Simulation summary

When N substituting for O (next to 3 Ga) in GaAlO3 in Cm (8.33% N) is calculated with DFT-LDA, the total spin magnetic moment of the cell is 1 Bohr magnetons and the largest single-site spin moment (m<sub>max</sub>) is 0.703 Bohr magnetons. When thortveitite (scandium disilicate) is calculated with GGA-PBE, the shortest interatomic contact is 1.624 Å. When a neutral S-on-Sn antisite defect (next to 3 S and 3 Se) in S<sub>5</sub>Se<sub>3</sub>Sn<sub>4</sub> in No. 160 (24-atom supercell, referenced to the pure elements) is calculated with r²SCAN, the E<sub>f</sub> is 3.07 eV. When a sheet of PdNb2Se3S3 is calculated with PW91 (remark: doubtful: it includes the strain energy of another functional's geometry), the enthalpy of mixing from the two-dimensional end members PdNb<sub>2</sub>S<sub>6</sub> and PdNb<sub>2</sub>Se<sub>6</sub> of the same structure type is -2.526 meV atom⁻¹. We ran GGA-PBEsol on lithium chromate in No. 63 (remark: doubtful) and found that its conduction-band effective mass is 2.13 m_e. We ran PET-OMat-S (machine-learned potential) on a neutral Sn-on-Ge antisite defect (site 1 of 3) in GeSn in No. 156 (in the germanium-rich limit, using a cell of 24 atoms) and found that its E<sub>f</sub> is -0.07 eV. We ran optB88-vdW on a (100)-oriented HfO<sub>6</sub>Sr<sub>2</sub>Zr surface in No. 87 (slab thickness = 5.7 Å) (remark: doubtful: it includes the strain energy of another functional's geometry) and found that its surface energy σ is 1.38 J/m^2. When Zn6S3SeTe2 in P3m1 is calculated with GGA-PBE, the theoretical HOMO-LUMO energy gap ΔE<sub>HL</sub> is 0.184 eV and the theoretical largest gap near E<sub>F</sub> is 0.218 eV.